| Compound | Space group | Case | Method | Remark | Result |
|---|---|---|---|---|---|
| AlMe2Cl on the (100) face of bare Ni | - | non-dissociative adsorption, θ = 1.04 nm⁻² | vdW-DF2 | the same calculation in r2SCAN+rVV10 missed its lab check; at best metastable, as a reacted form is lower in r2SCAN+rVV10 | E(adsorbate/surface) − E(surface) − ½E([AlMe2Cl]2) -0.13 eV |
| amorphous 1:3:6 indium-gallium-zinc oxide | - | Zn atom (bonded to 4 O; 3.14 Å from the defect) at an O vacancy (charge +2; the missing O was bonded to 1 Ga and 3 Zn; nearest metals Zn at 2.1 Å, Ga at 2.3 Å, Zn at 2.5 Å, Zn at 2.6 Å and Zn at 3.1 Å) | r²SCAN | not checked against measurements; a learned potential made the glass; includes a lasting rearrangement of the glass; without the cell's charged background, about 0.2 eV higher per unit of positive charge; with the core hole its sign may differ | initial-state zinc 1s core-electron binding energy minus its mean value in the film without defects -0.16 eV; Zn 1s binding energy shift without final-state effects, relative to the same atom in the absence of the defect -0.06 eV |
| gallium monoarsenide (GaAs) | - | diffusion of the N_As-V_As complex, path: the lowest for long-range travel, charge +1 | r²SCAN | a rival form or path lies close; this method missed its lab check | lowest principal value of the migration dipole tensor, P_saddle − ⟨P_ground⟩ with the ground state averaged over its orientations (positive when it dilates the lattice) -3.4 eV; intermediate principal value of the saddle-point elastic dipole tensor relative to the orientation-averaged ground state (positive = expansive) 3.1 eV; maximum eigenvalue of the elastic dipole difference P_saddle − ⟨Pgs⟩, with ⟨ ⟩ the average over orientations (positive = expansive) 12.9 eV |
| amorphous In-Ga oxide (In:Ga = 2:1) | - | In atom (bonded to 6 O; 2.38 Å from the defect) at interstitial H (charge +1; as a hydroxyl; nearest metals In at 2.4 Å, In at 2.6 Å, In at 2.7 Å, In at 2.7 Å and Ga at 2.9 Å) | LAK on r2SCAN geometries | such values missed their lab check, which had only other elements; a learned potential made the glass; the sign means little, as η is near 1 | indium-115 quadrupolar coupling C_Q -88 MHz |
| reaction Rh(cod)(Cp)* → Rh(cod)* + (Cp)* on Rh(111) precovered with 10.2 H per nm² | - | 1.57 nm² cell, cod: 1,5-cyclooctadiene | harmonic transition-state theory on r2SCAN+rVV10//rev-vdW-DF2 | the same calculation in rev-vdW-DF2 missed its lab check on clean surfaces' barriers; any barrier to entering the layer is left out; the saddle is mainly another motion than the bond's breaking; the slab's lower magnetic state isn't used; may be too fast, as any rise to the separated fragments isn't counted | log10(reaction probability per collision from the gas) at 300 °C, site blocking by the layer ignored 0.0 |
| a-InGaZnO4 model prepared by cooling at 270 K/ps | - | Zn atom (bonded to 4 O; 3.62 Å from the defect) at an O vacancy holding one H (charge +1; as H on metal; the missing O was bonded to 2 In and 2 Ga; nearest metals Ga at 1.9 Å, In at 2.2 Å, Ga at 2.6 Å, In at 2.8 Å and In at 3.5 Å) | r²SCAN | not checked against measurements; a learned potential made the glass; without the cell's charged background, about 0.2 eV higher per unit of positive charge; with the core hole its sign may differ | initial-state zinc 1s core-electron binding energy minus its mean value in the film without defects -0.88 eV; Zn 1s binding energy shift without final-state effects, relative to the same atom in the absence of the defect -0.39 eV |
| amorphous 2:1:2 indium-gallium-zinc oxide | - | In atom (bonded to 5 O and 1 H; to 5 O without the defect; 1.83 Å from the defect) at interstitial H (charge -1; as H on metal; nearest metals Zn at 1.8 Å, In at 1.8 Å, Zn at 3.0 Å, Ga at 3.0 Å and In at 3.0 Å) | LAK on r2SCAN geometries | such values missed their lab check, which had only other elements; a learned potential made the glass; usually not the lowest form at this charge; includes a lasting rearrangement of the glass | indium-115 quadrupolar coupling C_Q 212 MHz |
| amorphous SiO2 surface with an OH density of 4.1 nm⁻² | - | reaction O-H* + Mo(NtBu)2(NMe2)2 → O-Mo(NtBu)(NHtBu)(NMe2)2* (Mo(NtBu)2(NMe2)2 = bis(tert-butylimido)bis(dimethylamido)molybdenum), simulation cell cross-section 1.45 nm² | rev-vdW-DF2//r2SCAN+rVV10 | r2SCAN+rVV10 missed its lab check on barriers; a lower path may exist; one patch of a glass that a learned potential made; the adsorbed and transition states count from slightly different forms of the surface; the reference surface relaxed to a lower form; the slab has a lower form | activation energy Ea referenced to the adsorbed state 0.09 eV |
| Ce-doped HfO2 in the polar Pca2₁ phase, 12.5% of cation sites, with the dopants aggregated on neighbouring sites | - | uniform switching with interconversion of polar and spacer layers, Hf28Ce4O64 supercell, no external stress | r²SCAN | not checked against measurements; another path to the same state is lower | ferroelectric switching barrier 52.1 meV per formula unit |
| SiHCl⁻ formation by electron attachment to gas-phase SiHClI with loss of a neutral iodine atom | - | - | ωB97M-V//ωB97X-D3(BJ) | not checked against measurements | thermochemical threshold at 0 K 0.66 eV |
| attack of OH⁻ in water that breaks the Si-Si bond of Si(OSiH3)(SiH3)2-SiH3 (a model cluster for native-oxide-covered silicon) | - | 3 additional explicit water molecules, 1 M etchant, associative mechanism | ωB97M-V/C-PCM//B3LYP-D4 | this method missed its lab check; rough, as its top isn't a saddle | largest free energy barrier at 25 °C measured from the reactants or any preceding minimum 41.3 kJ/mol; log₁₀(k_TST/s⁻¹) per bond (25 °C, [etchant] = 1 M) 5.6 |
| 2H-MoSe2 (P63/mmc) substitutionally doped with phosphorus to 5.0×10²⁰ cm⁻³ (1.56% of the selenium sites) | - | neutral dopants periodically arranged in the layered bulk, cell fixed to the undoped r2SCAN+rVV10 one, spin-orbit interaction omitted | r2SCAN on r2SCAN+rVV10 geometries | not checked against measurements | valence band edge shift due to doping (lowest split component) -0.505 eV; VBM spectral weight (lowest split component) 9 %; shift of the second-lowest VBM sublevel (doped − undoped) 0.088 eV; weight of the second-lowest split VBM level in the spectral function 91 % |
| iridium (Ir) | #225 | interstitial N diffusion, P_NH3 = P_H2 = 1 bar, hypothetical dilute solution with compound formation suppressed | RPBE + harmonic transition-state theory on rescaled r2SCAN geometries and vibrations | the same calculation in r2SCAN missed its lab check on diffusivities | base-10 logarithm of the permeability in atoms per meter per second at 100 °C -53.5; base-10 logarithm of the permeability in atoms per meter per second at 400 °C -19.0; base-10 logarithm of the permeability in atoms per meter per second at 800 °C -2.8 |
| SiCl2 adsorption on Si(100)-2×1 with a single Cl on each atom of every dimer | - | non-dissociative adsorption, θ = 0.85 nm⁻² | RPBE-D3//r2SCAN+rVV10 | not checked against measurements; at best metastable, as a reacted form is lower in r2SCAN+rVV10 | ΔE_ads (negative means binding) -0.25 eV |
| Mo(PhMe)2 adsorbed on Mo(110) | - | - | optB88-vdW//rev-vdW-DF2 | the same calculation in rev-vdW-DF2 missed its lab check | binding energy to the surface (negative if bound) -1.94 eV; formation energy with Mo(s), CH4(g) and H2(g) as reference states 13.11 eV |
| clean (0001) surface of β-Si3N4 | - | C atom (bonded to 2 O and C, and to N of the surface) of intact adsorbed acetic acid, adsorption density 0.67 nm⁻² | PBEsol ΔSCF on r2SCAN+rVV10 geometries | its lab check passed, but had no case like this; the surface is metastable, as it has a lower form; at best metastable, as a reacted form is lower | C 1s core-level binding energy (CLBE, from the surface's pre-adsorption vacuum level, aligned to one measured peak) 294.54 eV |
| HfF4(100) | - | ligand transfer F* + GeCl4 → Cl* + GeFCl3, which hands Cl to a top Hf atom (originally bonded to 6 F), 1.52 nm^2 surface supercell | HSE06-D3(BJ)//r2SCAN+rVV10 | not checked against measurements | initial-state adsorption energy E_ads (negative values indicate binding) -0.60 eV; overall reaction energy, separated reactants to separated products 0.32 eV; energy of the adsorbed products relative to the separated reactants, before desorption -0.32 eV; energy to desorb the gaseous product 0.64 eV |
| gallium mononitride (GaN) | - | Fe_Ga center, charge state +1, 4 unpaired electrons | r²SCAN | sensitive to a small gap between the defect's levels | Fe–N bond-stretching stiffness for each of the 3 N atoms closest to Fe 8.3 eV/Å²; spring constant along the line from iron to the 4th closest nitrogen atom 8.2 eV/Å² |
| amorphous In-Ga-Zn oxide (In:Ga:Zn = 5:1:3) | - | O atom (bonded to 4 In; 2.96 Å from the defect) at an O vacancy (charge 0; the missing O was bonded to 3 In and 1 Zn; nearest metals In at 1.7 Å, In at 1.9 Å, Zn at 2.2 Å, In at 2.7 Å and In at 3.5 Å) | r²SCAN | not checked against measurements; a learned potential made the glass; with the core hole its sign may differ | initial-state oxygen 1s core-electron binding energy minus its mean value in the film without defects 0.13 eV; O 1s binding energy shift without final-state effects, relative to the same atom in the absence of the defect -0.01 eV |
| the reaction NH* + O* → OH* + N* on Al-terminated θ-CuAl2(001) | - | - | harmonic transition-state theory on RPBE//rev-vdW-DF2 | - | log10 of the forward rate constant in site⁻¹ s⁻¹ at 200 °C and unit coverages -6.3; log10 of the forward rate constant in site⁻¹ s⁻¹ at 300 °C and unit coverages -2.9; log10 of the forward rate constant in site⁻¹ s⁻¹ at 400 °C and unit coverages -0.5; log10 kb (s⁻¹ per site, unit coverages) at 300 °C 7.7 |
| zinc monoxide (ZnO) | #186 | O-site Te at the (11-20) prism-plane stacking fault, displacement vector 1/2[1-101], charge state 0 | r²SCAN | - | QTAIM charge of Te in the site adjacent to the fault plane -0.69 e; distance between tellurium and its closest atom, for Te on the site nearest the fault plane 2.499 Å; net atomic charge of Te from Bader analysis, far from the fault -0.66 e; nearest-neighbor distance of Te far from the fault 2.48 Å; V_rel (far from the fault) 20.8 Å³ |
| oxidative addition CuCl(g) + NH3(g) → CuH(NH2)Cl(g) | - | - | transition-state theory with Eckart tunneling on PBE0-D3(BJ)//ωB97X-D3(BJ) | the same calculation in ωB97M-V missed its lab check on rates; needs a change of spin, so may be far slower; may be far slower at low pressure; the pair may be trapped as a complex; a path in another spin may be far faster | log10 of the high-pressure-limit rate constant (cm³ molecule⁻¹ s⁻¹) for the triplet pathway at 100 °C -45.2; log10 of the high-pressure-limit rate constant (cm³ molecule⁻¹ s⁻¹) for the triplet pathway at 200 °C -38.3; log10 of the high-pressure-limit rate constant (cm³ molecule⁻¹ s⁻¹) for the triplet pathway at 300 °C -33.7; log10 of the high-pressure-limit rate constant (cm³ molecule⁻¹ s⁻¹) for the triplet pathway at 400 °C -30.4 |
| aqueous [Cr(HO2)(OH)(H2O)4]⁺ ion | - | octahedral, quartet, ligand bound by 1 O, protonated at O; ligand, in any protonation state: peroxide | ωB97M-V/SMD//B3LYP-D4 with no outer waters | - | Cr partial atomic charge (IAO) 1.51 e; IAO-derived net charge of bound HO2 -0.66 e; mean IAO partial charge on the H₂O ligands 0.17 e; partial charge on the hydroxide ligand from intrinsic atomic orbital analysis -0.54 e; IAO charge on the most positive H 0.445 e; Cr spin population 2.89 |
| B_Si defect 0.6 Å beneath the Co/Si-terminated (100) surface of CoSi | - | - | BEEF-vdW on rescaled rev-vdW-DF2 geometries | the same calculation in rev-vdW-DF2 missed its lab check on pure metals | energy of segregation from the corresponding site 4.4 Å deep to this site (negative if favorable) 0.11 eV |